Simulation summary

We ran GGA-PBEsol on In₆AlAs₇ (space group R3m) and found that its cell volume per atom is 27.4 Å³/atom.

We ran r²SCAN on HfV3C3Si (space group R3m) and found that its density of states N(E) averaged over approximately EF ± 0.2 eV is 0.634 states/eV per atom.

When Na₂ZnBr₄ (space group Cmmm) is calculated with BEEF-vdW, the me* is 0.42 mₑ.

When Pb2Si5C5Sn2 (space group R3m) (on the lattice of Ge2Si5C5Sn2) is calculated with GGA-PBEsol, the density of states N(E) averaged over approximately EF ± 0.4 eV is 0.280 states/eV per atom.

We ran HSE on Pb2GeZnTe4 (space group Cmmm) and found that its computed band gap Eg is 0.00 eV.

When Fe3Al (space group Fm-3m) (+0.75% uniaxial strain along [110]) is calculated with MEAM (force field), the E_strain is 0.456 meV/atom and the σ_uniaxial (tensile > 0) is 1.634 GPa.

When zinc metagermanate (space group P2₁/m) is calculated with rev-vdW-DF2, the me* is 0.29 mₑ.

We ran rev-vdW-DF2 on W₂S₃Se (space group Cm) (+1.2% isotropic strain within the (100) plane) and found that its mh* (harmonic average over directions) is 0.688 mₑ, its E_strain is 4.245 meV/atom and its direction-averaged in-plane stress σip (positive for tension) is 3.103 GPa.

When MnPt3Ni4 (space group P4/mmm) is calculated with HSE12s (remark: not the ground state), the net magnetic moment μ is 1.20 μ_B/atom.

When selenospinel CuRh₂Se₄ is calculated with GGA-PBEsol, the computed band gap Eg is 0.00 eV. When it is measured, the band gap is 0 eV (spinel, a metal, no gap).

When copper germanium selenide (space group Cm) (at the lattice parameters of Cu₂GeS₃) is calculated with SOGGA11, the density of states N(E) averaged over approximately EF ± 0.4 eV is 0.352 states/eV per atom.

We ran TASK on BeZn₃Te₃S (space group R3m) and found that its mh* (harmonic average over directions) is 0.385 mₑ.

When V₂MoGe₂ (space group P4/mbm) is calculated with PET-OMAD-S (machine-learned potential), the K0 is 179 GPa.

When Ag2Cu2TiS4 (space group I-42m) is calculated with GGA-PBEsol, the Hill shear modulus is 26.62 GPa, the Young's modulus (Voigt–Reuss–Hill average) is 71.35 GPa, the elastic constant C11 is 115.1 GPa, the elastic constant C12 is 47.57 GPa and the elastic constant C13 is 59.14 GPa.

We ran SCAN on Al₄B₃N₃As₄ (space group R3m) and found that its density of states N(E) averaged over approximately EF ± 0.4 eV is 0.195 states/eV per atom.

We ran r²SCAN on Cr₈Co₆PdPt (space group P2/m) (at the lattice parameters of Ti₈Co₆PdPt) and found that its longitudinal acoustic velocity (polycrystalline average) is 4.549 km/s, its polycrystalline transverse sound velocity is 2.666 km/s and its Debye temperature from elastic constants is 365.0 K.

We ran HSE06+D3 on tetradymite-type Bi2Te2Se (space group R-3m) (+1.5% uniaxial strain along [1-100]) and found that its cell volume per atom is 32.7 Å³/atom.

We ran r²SCAN on TaNbSi₃C₅ (space group P3m1) (+2% axial strain in the [11̄00] direction) and found that its density of states N(E) averaged over approximately EF ± 0.2 eV is 0.298 states/eV per atom, its E_strain is 5.308 meV/atom and its σ_uniaxial (tensile > 0) is 7.241 GPa.

We ran r²SCAN on FeGaSi₂ (space group Cmcm) and found that its density of states N(E) averaged over approximately EF ± 0.2 eV is 0.366 states/eV per atom.

When WTa₂Al₈ (space group C2/m) is calculated with r²SCAN, the density of states N(E) averaged over approximately EF ± 0.4 eV is 0.358 states/eV per atom.

When Rb₂AgCrI₆ (space group P3̄m1) is calculated with HSE, the cell volume per atom is 41.9 Å³/atom.

When Al2S3 (space group I41md) is calculated with GGA-PBEsol, the Debye temperature from elastic constants is 347.7 K.

We ran GGA-PBEsol on Ni8Zn (space group I4/mmm) (+1% uniaxial strain along [110]) and found that its net magnetic moment μ is 0.41 μ_B/atom.

We ran GGA-PBEsol on HfNb2Si2C5 (space group R3m) (-3% biaxial strain in the (0001) plane) and found that its density of states N(E) averaged over approximately EF ± 0.2 eV is 0.410 states/eV per atom, its E_strain is 28.02 meV/atom and its direction-averaged in-plane stress σip (positive for tension) is -12.04 GPa.